a metal-ferroelectric-metal stack of (001)-oriented P4mm PbTiO3 and Pd(001) electrodes at zero bias (16 cation planes thick, ending in TiO2 below and PbO above, fcc Pd strained to fit the film, abrupt single-domain model, polarized toward the top interface, at the interface that the polarization points toward) was studied in r²SCAN+rVV10 (remark: not checked against measurements), where its area-normalised count of contacts from film lead to electrode palladium equals 6.6 per nm², its shortest distance from a film lead atom to an electrode palladium atom equals 2.59 angstrom and its average Pb–Pd contact length (Pb in the film, Pd in the electrode) equals 2.59 angstrom. Within HSE06 on r²SCAN+rVV10 geometries, the P21/c monoclinic phase of ZrO2 with Y dopants on 6.25% of cation sites and Ta co-dopants on 6.25% (film constrained in plane to the (001) net of the polar phase, biaxially strained by 0%, own lowest-energy orientation, alloy modeled by one Zr28Y2Ta2O64 SQS) (remark: not checked against measurements) is found to have a calculated Eg (counting any defect levels) of 5.2 eV. Within ωB97M-V/SMD//B3LYP-D4, Si(OH)F2-OSi(OH)3 dissolved in water (reactant, before attack at the bond written as a dash) is found to have a Wiberg bond index (WBI) for the Si-O bond to the departing group of 0.76, an IAO atomic charge at the Si centre of 2.10 e, an IAO charge on the leaving O of -1.03 e, a HOMO energy of -11.676 eV and a lowest unoccupied molecular orbital (LUMO) energy (state may be diffuse) of 0.455 eV. The reaction O-H* + HfCl4 → O-HfCl3* + HCl (first ligand exchange) on AlN(10-10) with adsorbed OH (one per top Al) and H (one per top N) (0.93 nm² surface cell) was studied in ωB97M-V//r²SCAN+rVV10 (remark: r2SCAN+rVV10 missed its lab check on barriers; a lower path may exist), where its energy barrier measured from the adsorbed state equals 1.46 eV and its apparent activation energy (TS relative to the separated reactants) equals -1.14 eV. Within DD-r²SCAN, interstitial Y in diamond cubic Si (Fd-3m) (net spin 1 μB at charge +2 and 2 μB at charge +1) (remark: the spin is unsure; such barriers missed their lab check, and real ones can be far lower) is found to have an Eb (Marcus), electron capture, q = +2 of 1.04 eV and a nonradiative hole capture barrier in the Marcus approximation, charge state +1 before capture of 0.92 eV. aqueous C6H8NO6⁻ (singlet, protonated at amine N and carboxyl O; ligand, in any protonation state: nitrilotriacetate) was studied in B3LYP-D4/C-PCM with 12 explicit outer waters, where its avg. no. of H-bonds donated to outer H₂O equals 1 and its average number of solute–outer water hydrogen bonds with the solute as acceptor equals 8. An O atom (bonded to 3 In and 1 Ga; to 2 In and 1 Ga without the defect; 3.55 Å from the defect) at an O vacancy holding one H (charge -1; as H on metal; the missing O was bonded to 2 In and 2 Zn; nearest metals Zn at 1.9 Å, In at 2.0 Å, In at 2.5 Å, Zn at 2.8 Å and In at 3.5 Å) in a-InGaZnO4 (cooling rate 270 K/ps) was studied in LAK on r²SCAN geometries (remark: such values missed their lab check; a learned potential made the glass; metals trap two of the electrons, and in HSE06 such forms are almost never as stable as charge +1; includes a lasting rearrangement of the glass; the sign means little, as η is near 1), where its nuclear quadrupole coupling constant C_Q of ¹⁷O equals -3.32 MHz. Within GGA-PBEsol, the Ge_Al defect in cubic aluminum phosphide (q = +1) is found to have an on-site IFC of Ge (isotropic) of 12.5 eV/Å². free-standing pristine monolayer 1T-TiS2 was studied in r²SCAN+rVV10, where its work function equals 5.98 eV. Within r²SCAN+rVV10, a Cl atom (in Cl4Mo; bonded to Mo, and to Al of the surface; Cl-Mo 2.63 Å, Cl-surface Al 2.23 Å) of the adsorbed product of the step MoCl5 → MoCl4* + Cl* on clean α-Al2O3(0001) (at a coverage of 0.73/nm²) (remark: the product may have lower forms) is found to have a height h above the top non-H atom of the adsorbate-free slab of 2.4 angstrom. Within r²SCAN-D4//ωB97X-D3(BJ), gaseous HfCl(NH3)⁺ (singlet, cation of: amminechlorohafnium) is found to have a relative electronic energy of the triplet (singlet = 0) of 0.11 eV. an extra Cu atom in hydrogenated amorphous silicon nitride (SiN:H) with 20% H (charge +2, mean over cells' lowest sites) was studied in r²SCAN (remark: this method missed its lab check; the glass is a bond-switching model; the guest binds to a flaw of the glass in some cells), where its NN distance around Cu equals 1.76 angstrom. Within HSE, tetragonal (P42/nmc) Hf0.5Zr0.5O2 with In on 18.8% of the cation sites and compensating vacancies on 4.69% of the O sites (stress-free, one quasi-random Hf13Zr13In6O61 cell) (remark: not checked against measurements; the tetragonal cell is distorted, and is tetragonal only on average; nearer to cubic than to tetragonal) is found to have an ε∞ (mean) of 4.48. Within B2GP-PLYP-D3(BJ)//ωB97X-D3(BJ), the electron-induced dipolar dissociation of gaseous ZrO(OH) into ZrO⁺ and OH⁻ (remark: not checked against measurements) is found to have a reaction threshold energy from thermochemistry at 0 K of 10.19 eV. Within r²SCAN-D4//ωB97X-D3(BJ), gaseous SbOF2 (name: difluorooxoantimony) (remark: not checked against measurements; a ground state's spin is unsure) is found to have an adiabatic ionization energy of 11.22 eV. Within PBEsol on HSE06 geometries, Ti on Hf's site (charge 0; 0.4 Å into the amorphous HfO2 from the interface; nearest its centre are Ti at 0.0 Å, O at 1.8 Å and O at 1.9 Å) in a stack of amorphous HfO2 on amorphous SiO2 (remark: atoms' shifts narrowly missed their lab check; one small model of the interface) is found to have a defect-induced O 1s core-level binding-energy shift without final-state effects, for an individual atom 1.8 Å from the defect centre of 0.00 eV, a defect-induced O 1s core-level binding-energy shift without final-state effects, for an individual atom 1.9 Å from the defect centre of 0.26 eV, a defect-induced O 1s XPS binding energy shift in the initial-state approximation for an atom located 2.0 Å from the center of the defect, ranked 3rd of the 3 types there in descending order of value of -0.17 eV, a defect-induced O 1s XPS binding energy shift in the initial-state approximation for an atom located 2.0 Å from the center of the defect, ranked 2nd of the 3 types there in descending order of value of 0.00 eV, an initial-state O 1s BE shift due to the defect for the atom with the highest of 3 distinct values 2.0 Å from its center of 0.06 eV and a defect-induced O 1s core-level binding-energy shift without final-state effects, for an individual atom 2.3 Å from the defect centre of -0.24 eV.